First-principles data

[r2SCAN+rVV10] rutile-type GeO₂(110) slab with 0.9 HBr per nm² adsorbed on its originally bare surface, A = 1.07 nm² per surface cell (remark: from a provisional projection; sensitive to the slab's thickness): ICOHP_avg,before of retained O–Ge back bonds for surface O that ends up bonded to 1 added H = -7.64 eV, ICOHP_avg,after of retained O–Ge back bonds for surface O coordinated by 1 added H = -5.22 eV
[DD-PBE0 + transition-state theory with r2SCAN prefactors] H interstitial in amorphous In-Hf-O (In:Hf = 5:1), structure 2, 155 atoms per cell (remark: a learned potential made the glass; the activation energy is too high, to judge by measurements on In-Ga-Zn oxides): activation energy of the defect's diffusivity at charge +1, 100 to 400 °C = 1.12 eV, log D0 (base 10, D0 in cm²/s) from the Arrhenius relation D = D0 exp(-Ea/kT), q = +1, 100 to 400 °C = -1.4
[ωB97M-V//ωB97X-D3(BJ)] gas-phase protolysis Ta((CH3)3CN)(N(CH3)2)3 + CH3OH → Ta((CH3)3CN)(N(CH3)2)2(CH3O) + HN(CH3)2 (remark: this method missed its lab check on transition metals' reaction enthalpies): reaction enthalpy ΔHr (298 K) = -58.1 kJ mol⁻¹, Gibbs free energy of reaction at 100 °C and 1 bar = -65.6 kJ mol⁻¹, Gibbs free energy of reaction at 200 °C and 1 bar = -67.1 kJ mol⁻¹, Gibbs free energy of reaction at 300 °C and 1 bar = -68.4 kJ mol⁻¹, Gibbs free energy of reaction at 400 °C and 1 bar = -69.6 kJ mol⁻¹
[r2SCAN on HSE06 geometries] monoclinic HfO₂ (P2₁/c), Hf-site Lu neighboring Hf-site Ti (Lu_Hf–Ti_Hf), charge +1, spin 1, about C1 symmetry, nucleus: Hf with 7 O at 2.03 to 2.21 Å, 4.46 Å from the atom with the most spin (remark: hardly checked against measurements for such a metal; the isotropic part lacks core polarization): ¹⁷⁷Hf Fermi contact hyperfine interaction = -8.87 MHz, ¹⁷⁷Hf anisotropic hyperfine parameter b (A∥ = a + 2b) = 0.55 MHz